Calculated properties

α-quartz GeO2 in #152 was studied in SG4, where its calculated minimum direct band gap equals 3.510 eV. In the lab, it shows a band gap of 6.6 eV (hexagonal, quartz type). Within DFT-LDA, BrCdS2Sb in #12 is found to have a calculated energy band gap of 1.53 eV. Within r2SCAN meta-GGA, AlO4Sb in #152 is found to have a calculated energy band gap of 3.52 eV. Within DFT (PBEsol), GeNaSb in #186 (biaxially strained by +2% in the (0001) plane) is found to have a strain energy Es of 4.531 meV/atom and a mean in-plane normal stress in the tension-positive convention of 1.319 GPa. AlNbTiW in #99 was studied in DFT (PBEsol), where its elastic Debye temperature θD equals 381.8 K. Within rVV10, O5V2 in #2 (uniaxial strain ∥ [100]: -2%) is found to have a strain energy Es of 0.503 meV/atom and a uniaxial stress (+ tensile, − compressive) of -0.646 GPa. Ca3Cu2O5 in #71 was studied in AM05, where its ΔEf equals -2.08 eV per atom. Within r²SCAN+rVV10, PdTa in #123 is found to have a V/N of 15.9 Å^3/atom. Within r²SCAN+D3(BJ), AlTe in #166 is found to have a lattice constant a of 4.091 Å, a lattice constant c of 25.93 Å, a density ρ of 4.097 g/cc, a ⟨dNN⟩ of 2.607 Å, a shortest Al–neighbor distance in the first coordination shell of 2.541 Å and a longest Al bond length in the first coordination shell of 2.674 Å. Within DFT (PBEsol), TiVSi in P4/nmm (+1% uniaxial strain along [100]) is found to have a V/N of 14.1 Å^3/atom. Within r2SCAN meta-GGA, AuCaLaPd in #38 (lattice fixed to that of CaLaPdCu) is found to have a calculated energy band gap of 0.00 eV. Cd2NSnY in #123 was studied in DFT (PBEsol), where its V/N equals 19.8 Å^3/atom. Within DFT (PBEsol), Mo2Si8WZr in #123 is found to have an electronic density of states near the Fermi level (within about 0.4 eV) of 0.219 states/eV per atom, a Voigt–Reuss–Hill shear modulus of 159.2 GPa, a Hill-averaged Young's modulus of 375.6 GPa, an elastic constant C11 of 353.6 GPa, an elastic constant C12 of 120.6 GPa and an elastic constant C13 of 98.75 GPa. AlInN2 in #156 (at 2 GPa) was studied in DFT (PBEsol), where its calculated energy band gap equals 0.96 eV. Experiment gives Al0.5In0.5N (alloy, wurtzite, P63mc) an optical gap of 2.56 eV (film, sputtered on sapphire, degenerate n-type 10^20-10^21 cm-3, Burstein-Moss shifted). Within r²SCAN+rVV10, AuLaSSrTe2 in #63 (biaxially strained by +1.6% in the (001) plane) is found to have a strain energy Es of 4.257 meV/atom and a mean in-plane normal stress in the tension-positive convention of 1.435 GPa. Hg3Se2Te in #5 was studied in evGW0@PBEsol, where its calculated minimum direct band gap equals 0.934 eV. Cs5CuO2Te in #123 was studied in DFT-LDA, where its calculated energy band gap equals 0.53 eV. GeN4SiZn2 in #121 (uniaxial strain ∥ [001]: -3%) was studied in PET-OMat-S (machine-learned potential), where its V/N equals 10.9 Å^3/atom. Within PET-OMAD-S (machine-learned potential), Al3AsIn2Sb4 in #160 (remark: without LO-TO splitting) is found to have a highest phonon wavenumber at q = 0 (without LO–TO splitting) of 322 cm-1. Ga2NP in #26 was studied in AM05 (remark: doubtful: it includes the strain energy of another functional's geometry), where its ΔH_mix relative to GaN (P63mc) and GaP (P63mc) equals 166.8 meV/atom. Within HSE06+D3(BJ), AlSiS in R-3m is found to have a calculated minimum direct band gap of 2.263 eV. Within HISS, AlIn2P3 in #156 is found to have a calculated minimum direct band gap of 2.431 eV. MoNiTa2 in #123 was studied in r2SCAN meta-GGA, where its density ρ equals 13.83 g/cc, its ⟨dNN⟩ equals 2.715 Å, its lattice constant a equals 3.209 Å, its lattice constant c equals 6.021 Å and its mean distance between the nickel site and the 8 closest atoms equals 2.707 Å. Within PET-OMAD-S (machine-learned potential), Al2GaN2Sb in #4 (remark: without LO-TO splitting) is found to have a highest phonon wavenumber at q = 0 (without LO–TO splitting) of 641 cm-1. Within r2SCAN meta-GGA, Al3Ir2Rh in #65 (biaxially strained by -2% in the (001) plane) is found to have a longest Ir bond length in the first coordination shell of 2.590 Å and a strain perpendicular to the (001) plane of 2.635 %. 3R-CuInO2 ([0001]–[1-100] shear strain: +1.2%) was studied in SOGGA, where its calculated energy band gap equals 0.36 eV. Within r2SCAN meta-GGA, Al2GaN4Sc in #8 (remark: without LO-TO splitting) is found to have a highest phonon wavenumber at q = 0 (without LO–TO splitting) of 734 cm-1. HfSe2Te2Ti in #6 (biaxially strained by +1.5% in the (100) plane) was studied in r²SCAN+D3(BJ), where its lattice constant a equals 6.404 Å, its lattice parameter b equals 3.813 Å, its lattice constant c equals 6.604 Å, its density ρ equals 6.585 g/cc, its ⟨dNN⟩ equals 2.665 Å and its shortest Te–neighbor distance in the first coordination shell equals 2.803 Å. YRh2B2C in I4/mmm was studied in DFT (PBEsol), where its intrinsic resistivity at 300 K equals 16.8 μΩ-cm. Within DFT (PBEsol), HfSeH2 in Pmn21 (+2% uniaxial strain along [100]) is found to have a lowest Γ-point phonon frequency excluding acoustic modes (imaginary reported as negative) of 89.90 cm-1. AgCuZnGeS4 in I-4 was studied in DFT (PBEsol), where its calculated energy band gap equals 0.31 eV. Within DFT (PBEsol), CoF6Pb in #148 is found to have a speed of sound (shear waves, polycrystal) of 1.792 km/s and an elastic Debye temperature θD of 232.2 K.